Computed values

CsLuNb₆Cl₁₈ (P-31c)
functional: r2SCAN
band centre from the valence band top (filled shells, Nb 4d): -3.25 eV
electrons per atom (filled shells, Cl 3p): 5.4
band centre from the valence band top (filled shells, Cl 3p): -4.49 eV

GaCrSe3 (Pnma)
functional: r2SCAN
band centre from the valence band top (filled shells, Se 4p): -2.46 eV

Fr₂TeBr₄Cl₂ (I4/mmm)
functional: r2SCAN+rVV10
band centre from the valence band top (filled shells, Cl 3p): -2.20 eV

EuFe₂Cl₈ (P2/c)
functional: r2SCAN+U+rVV10
band centre from the valence band top (filled shells, Cl 3p): -3.68 eV

RbEu₂I₅ (P2₁/c)
functional: r2SCAN+rVV10
band centre from the valence band top (filled shells, I 5p): -3.76 eV

Sr₅PbTe₆ (C2/m)
functional: r2SCAN+rVV10
band centre from the valence band top (filled shells, Te 5p): -1.20 eV

Al₂SnTe (I-42d)
functional: r2SCAN+rVV10
band centre from the valence band top (filled shells, Te 5s): -12.04 eV
electrons per atom (filled shells, Te 5p): 4.3
band centre from the valence band top (filled shells, Te 5p): -3.61 eV

LaCuSeS (P2₁/c)
functional: r2SCAN
band centre from the valence band top (filled shells, Se 4p): -3.11 eV
electrons per atom (filled shells, S 3p): 4.7
band centre from the valence band top (filled shells, S 3p): -3.16 eV

InCr₅S₈ (P1)
functional: r2SCAN
band centre from the valence band top (filled shells, S 3p): -2.97 eV

KNaCeBr₆ (P4₂nm)
functional: r2SCAN+rVV10
band centre from the valence band top (filled shells, Br 4p): -1.19 eV

CsHgTaCl₆ (P312)
functional: r2SCAN+rVV10
band centre from the valence band top (filled shells, Cl 3p): -3.01 eV

Rb₂SnTeS₅ (Cmc2₁)
functional: r2SCAN+rVV10
band centre from the valence band top (filled shells, Te 5s): -11.31 eV
electrons per atom (filled shells, Te 5p): 3.0
electrons per atom (filled shells, S 3p): 4.8
band centre from the valence band top (filled shells, S 3p): -1.97 eV